| compound | space group | functional | result |
|---|---|---|---|
| KBCl4 (potassium tetrachloroborate) | P2_1/m | r²SCAN+rVV10 | bulk over shear modulus 2.58; longitudinal sound speed 3.09 km/s; transverse sound speed 1.56 km/s; mean sound speed 1.75 km/s; Debye temperature 175 K; minimum lattice thermal conductivity 0.39 W/(m K) |
| C8H9NOS | P-1 | r²SCAN+rVV10 shifted to the HSE06 gap | refractive index at long wavelengths 1.81; electronic permittivity 3.28; refractive index at 589 nm 1.86; birefringence at long wavelengths 0.381; birefringence at 589 nm 0.439; Abbe number 22 |
| NiPd3Sb2 | Ibam | r²SCAN | interband ε2 (3 eV) 11; interband ε2 (5 eV) 6.7 |
| KCe2Br6 | C2/m | r²SCAN+U | electrons per atom (filled shells, K 3p) 5.8; band centre from the valence band top (filled shells, K 3p) -16.11 eV; electrons per atom (filled shells, Ce 5d) 1.1; band centre from the valence band top (filled shells, Ce 5d) -5.60 eV; electrons per atom (filled shells, Ce 4f) 1.5; band centre from the valence band top (filled shells, Ce 4f) -0.83 eV |
| SrNiF4 | Cmcm | r²SCAN+U | electrons per atom (filled shells, Ni 3d) 8.1; band centre from the valence band top (filled shells, Ni 3d) -1.40 eV; electrons per atom (filled shells, F 2p) 5.8; band centre from the valence band top (filled shells, F 2p) -2.83 eV |
| Sc5Mg2Ir2Pd | P4/mbm | r²SCAN | quadrupole coupling size (Pd) 40.0 MHz; highest NQR line (Pd) 12.0 MHz |
| Sr3TiO5 | I4/mcm | r²SCAN | bulk over shear modulus 1.73; longitudinal sound speed 5.57 km/s; transverse sound speed 3.18 km/s; mean sound speed 3.54 km/s; Debye temperature 426 K; minimum lattice thermal conductivity 1.1 W/(m K) |
| LiFe(HPO3)2 | I-42d | r²SCAN+U | hole mass (in the ab plane) 9.9 m_e; hole mass (along c) 17 m_e |
| MnRhZn2 | I4/mmm | r²SCAN | energy of formation -0.40 eV per atom |
| C4H8ErNO8 | P2_1 | r²SCAN+rVV10 | bulk over shear modulus 2.07; longitudinal sound speed 4.70 km/s; transverse sound speed 2.55 km/s; mean sound speed 2.84 km/s; Debye temperature 402 K; minimum lattice thermal conductivity 1.2 W/(m K) |
| Y4Ga2S | C2/m | r²SCAN | bulk modulus 68 GPa |
| ReF7 (rhenium heptafluoride) | P-1 | r²SCAN+rVV10 | hole mass (at 4° from b) 13 m_e; hole mass (at 9° from [10−1]) 37 m_e |
| K2NaPu3O12 | R-3m | r²SCAN+U | mean Bader charge (K) 0.91 e; mean Bader charge (Na) 0.92 e; mean Bader charge (Pu) 2.80 e; mean Bader charge (O) -0.93 e |
| LuBr3 | C2/m | r²SCAN+rVV10 | hole mass (at 3° from the normal to the ab plane) 0.71 m_e; hole mass (at 3° from a) 3.0 m_e; hole mass (along b) 6.1 m_e |
| SrAu2Bi4 | Cmmm | r²SCAN+rVV10 | unscreened plasma energy of free electrons 4.62 eV; least unscreened plasma energy over polarisations 3.56 eV; lowest plasmon 11.96 eV; plasmonic quality −ε1/ε2 at 633 nm 1.1; sunlight absorbed by an opaque piece 32 %; daylight through a 10 nm film 36 % |
| BaMgPdSn2 | I-4m2 | r²SCAN | interband ε2 (0.5 eV) 33; interband ε2 (0.75 eV) 21; interband ε2 (1 eV) 12; interband ε2 (1.25 eV) 7.9; interband ε2 (1.5 eV) 11; interband ε2 (2 eV) 15 |